wurtzite-structure (B4) CoO(0001) with 5.7 bridging OH per nm², standing in for the native oxide of cobalt, reaction Ru(EtCp)2 → C14H17Ru* + H* (by C-H scission, and then H2O leaves to the gas, taking the surface's OH with it; Ru(EtCp)2 = bis(ethylcyclopentadienyl)ruthenium), simulation cell cross-section 1.40 nm² by r²SCAN+rVV10 (remark: this method missed its lab check on barriers; an approximate top, which may be no true saddle; other bonds change too) => activation barrier (from the adsorbed state) 0.92 eV, transition-state energy (relative to the separated reactants) -0.12 eV
a-Ta2O5 with a surface OH coverage of 4.7 per nm², reaction AcOH* → AcOH at a full inhibitor layer of acetic acid (bound by AcOH + OH* → C2H3O2* + H2O; 3.9 per nm²), simulation cell cross-section 1.27 nm² by transition-state theory on ωB97M-V//r²SCAN+rVV10 (remark: r2SCAN+rVV10 missed its lab check on layers' densities and losses; an unconfirmed saddle; one patch of a glass that a learned potential made; the saddle may be that of another motion; the slab has a lower form; with estimated vibrations) => Arrhenius activation energy of the forward reaction (250 °C) 1.05 eV, log10 of the rate constant of the forward reaction in s⁻¹ (250 °C) 3.3, log10 of the reverse rate constant in s⁻¹ (250 °C) 4.5
CH2C(CH2)N adsorbed on the Cu (111) facet by rev-vdW-DF2 => shortest bond from adsorbate C to surface Cu 2.06 Å, shortest bond from adsorbate N to surface Cu 1.92 Å, longest C-H bond length within the adsorbate 1.10 Å, longest C-C bond length within the adsorbate 1.47 Å, C-N bond length within the adsorbate 1.36 Å
amorphous In-Zn oxide (In:Zn = 1:2), Zn atom (bonded to 5 O; to 4 O without the defect; 2.74 Å from the defect) at interstitial H (charge -1; as a hydroxyl; nearest metals Zn at 2.3 Å, Zn at 2.6 Å, Zn at 2.6 Å, Zn at 2.6 Å and Zn at 2.7 Å) by r2SCAN (remark: not checked against measurements; a learned potential made the glass; it may ionize in a larger cell; metals trap two of the electrons, and in HSE06 such forms are almost never as stable as charge +1; without the cell's charged background, about 0.2 eV higher per unit of positive charge; with the core hole its sign may differ) => initial-state Zn 1s binding-energy shift (relative to its element's mean in the defect-free film) -0.19 eV, initial-state Zn 1s binding-energy shift (relative to the same atom without the defect) -0.39 eV
MoO2Cl2(a) → MoOCl2(a) + O(a) on the Mo(110) surface with a preadsorbed zinc density of 14.3 atoms/nm², cell cross-section 1.12 nm^2 by harmonic transition-state theory on r²SCAN+rVV10//rev-vdW-DF2 (remark: the same calculation in rev-vdW-DF2 missed its lab check on clean surfaces' barriers; may be too fast, as any rise to the separated fragments isn't counted) => log10 of the forward rate constant in s⁻¹ (200 °C) -2.2, log10 of the forward rate constant in s⁻¹ (300 °C) 0.4, log10 of the forward rate constant in s⁻¹ (400 °C) 2.2, log10 of the reaction probability per collision from the gas (300 °C) -1.2
HCOOH* → CHOH* + O* on Ru(0001) precovered with 9.8 CO/nm², cell cross-section 1.02 nm^2 by r²SCAN+rVV10//rev-vdW-DF2 (remark: the same calculation in rev-vdW-DF2 missed its lab check on clean surfaces' barriers) => activation barrier from the adsorbed reactant 1.50 eV, reverse activation barrier from the separately adsorbed products 1.53 eV, energy of the transition state less that on the clean surface, both relative to the gas 0.56 eV
Si–Si bond-breaking reaction in H2O solution between the OH⁻ anion and the SiH-Si backbond of the H-saturated Si9 single-dimer cluster representing the Si(100) surface, plus 3 explicit H2O, etchant conc. 1 M, proceeding associatively by ωB97M-V/SMD//B3LYP-D4 (remark: this method missed its lab check; the change with temperature is unreliable) => Gibbs energy barrier at 80 °C (largest rise from the reactants or any minimum reached first) 60.4 kJ/mol, log10 of the Eyring rate per bond in s⁻¹ (80 °C, 1 mol/L of etchant) 3.9
tetragonal perovskite TiBaO3, Ga incorporated on the Ba sublattice by r2SCAN (remark: the perfect host is probably unstable at 0 K; this charge state isn't settled) => Bader charge of the Ga atom (defect charge +1) 1.89 e, Bader charge of the Ga atom (defect charge -1) 0.78 e
an O vacancy near the interface of amorphous HfO2 on amorphous Al2O3, 0.9 Å into the amorphous HfO2 from interface 1, total charge 0, reaction: among the atoms of the O vacancy + H2, a step that breaks Hf-H, Hf-H and Al-H and forms Hf-H, Hf-H and Al-H by RPBE (remark: one path at one site in one model; not checked against measurements) => energy of the initial state relative to the neutral site alone and H2 in the gas -0.26 eV, energy of the final state relative to the neutral site alone and H2 in the gas -0.26 eV
OH-terminated amorphous SiO2 (4.1 OH nm⁻²), band of the O-H stretch of OH bonded to Si (2 modes per cell) at the reacting site before the step O-H* + HfCl4 → O-HfCl3* + HCl, supercell cross-section 1.5 nm² by PBEsol (remark: not checked against measurements; one small patch, and a learned potential made the glass; rough, from few k-points) => infrared intensity (per cell, summed over both in-plane directions) 110 km/mol
gaseous Ni(MeCp), name: (methylcyclopentadienyl)nickel by ωB97X-D3(BJ) => zero-point energy 3.009 eV
the second intermediate in the aqueous cleavage of the B-N bond of B(OH)2-NHB(NH2)2 (a cluster model of boron nitride) by water (helped by H3PO4), 3 further explicit waters, etchant at 1 mol/L, associative path; at this point: adduct by B3LYP-D4/C-PCM => B-N distance (bond to the leaving group) 1.614 Å
gas-phase dissociation ScCl2(OiPr)⁺ → ScCl(OiPr)⁺ + Cl by ωB97M-V//ωB97X-D3(BJ) (remark: not checked against measurements) => dissociation energy at 0 K 1.78 eV
Si2N2O (space group Cmc21), vacant N site, charge -2, spin 1/2, about C1 symmetry, nucleus: Si with 1 O at 1.68 Å, 2 N at 1.78 to 1.82 Å and 1 Si at 2.36 Å, 2.36 Å from the atom with the most spin by HSE06 (remark: the isotropic part lacks core polarization) => principal ²⁹Si hyperfine value (smallest in size) -19.3 MHz, principal ²⁹Si hyperfine value (middle in size) -24.3 MHz, principal ²⁹Si hyperfine value (largest in size) -49.4 MHz
pristine AlN(10-10), etch step F2(g) → F (on 1 Al) + F (on 1 N) (F2 breaking its F-F bond), supercell cross-section 0.93 nm² by rev-vdW-DF2//r²SCAN+rVV10 (remark: not checked against measurements) => reaction energy (from the separated reactants to the product) -5.99 eV
anatase TiO2 (space group I41/amd), Cu interstitial defect by DD-RSH-CAM (remark: a lower state may be missing; this method missed its lab check on levels) => emission width at 300 K (electron capture at charge +3) 0.83 eV
monoclinic HfO2, F incorporated on the O sublattice complexed with Al incorporated on the Hf sublattice, charge +1, spin 1/2, on the O site with 3 Hf at a mean 2.08 Å, about C1 symmetry, nucleus: Hf with 7 O at 2.04 to 2.21 Å, 2.21 Å from the atom with the most spin by r²SCAN on HSE06 geometries (remark: a lower, rearranged state exists; the isotropic part lacks core polarization) => isotropic ¹⁷⁷Hf hyperfine coupling a -14.3 MHz, axial ¹⁷⁷Hf hyperfine coupling b (A∥ = a + 2b) 0.54 MHz
NiSi (space group Pnma), freestanding 0.77 nm thick membrane with (100) surface orientation, made, atomic layers: 12, termination: Si on Ni (both surfaces), as-cut outer layer spacing: 0.87 Å, adsorbate: N (ordered, top surface), coverage: 5.4 atoms/nm² by r2SCAN (remark: this method missed its lab check on elements' work functions; partly reconstructed from the ideal cut) => work function (mean of the top and bottom faces) 4.95 eV
wz-GaN with a cation-site Sc concentration of 25%, (0001) film, +3% biaxial strain, one Ga36Sc12N48 SQS by r²SCAN+rVV10 (remark: not checked against measurements) => lattice constant a 3.365 Å, lattice constant c 5.047 Å
perovskite-type SrTiO3 in which barium replaces 1 of the strontium atoms in 4 formula units, (001) film at +1% biaxial strain, space group Pm, pseudocubic axes a ≤ b, single domain at 0 K and fixed strain by LDA (remark: the same calculation in r2SCAN+rVV10 missed its lab check; for one orientation of the dopants; the cell is polar, so this may be a frozen ferroelectric's response; omits the quantum motion that keeps real SrTiO3 non-polar) => permittivity between fields of ±1 MV/cm (normal to the film) 143, polarization induced by 1 MV/cm (normal to the film) 12.53 μC/cm², energy density stored at 1 MV/cm (normal to the film) 5.68 J/cm³
Nb2LaRb2O7 (space group Cmcm), r2SCAN-optimized geometry, lattice parameters a > b > c by r²SCAN + spin-orbit coupling => ballistic conductance per area (across the (001) plane) 0.199 ×10¹⁵ S/m², ballistic conductance per area (across the (100) plane) 0.00157 ×10¹⁵ S/m², ballistic conductance per area (across the (010) plane) 0.192 ×10¹⁵ S/m², ballistic conductance per area (across the (110) plane) 0.186 ×10¹⁵ S/m², ballistic conductance per area (across the (101) plane) 0.193 ×10¹⁵ S/m², ballistic conductance per area (across the (011) plane) 0.191 ×10¹⁵ S/m²
single H2O inserted into amorphous In-Ga-Zn oxide (3:2:1 cation ratio) as an intact molecule or an OH pair, at a site beside a void where it rests at charge 0 as two hydroxyls, with O bonded to Ga at 1.96 Å, In at 2.11 Å, and O bonded to Ga at 2.01 Å, Zn at 2.15 Å, In at 2.28 Å, Fermi level at the conduction band minimum, against water vapour by r2SCAN (remark: a learned potential made the glass; not checked against measurements, and a related check on crystals missed; without dispersion; one site in one model) => formation energy (charge 0) -1.54 eV
RhCl(CO)(a) → Rh(CO)(a) + Cl(a) on RhAl(110)-Al/Rh by harmonic transition-state theory on RPBE//rev-vdW-DF2 => log10 of the forward rate constant in s⁻¹ (200 °C) 6.6, log10 of the forward rate constant in s⁻¹ (300 °C) 7.7, log10 of the forward rate constant in s⁻¹ (400 °C) 8.4, log10 of the backward rate constant in s⁻¹ (300 °C, per site at unit coverages) 9.4
Hf0.5Zr0.5O2:Er (Pca2₁, 6.25% cation-site substitution, 1.56% of O sites vacant for charge balance), ε_biax = 0%, (111) film, one Hf15Zr15Er2O63 SQS, monodomain, axes: 1 long, 3 along P (P = 0 in fluorite) by r²SCAN+rVV10 (remark: not checked against measurements) => elastic constant C44 86 GPa, elastic constant C55 82 GPa, elastic constant C66 119 GPa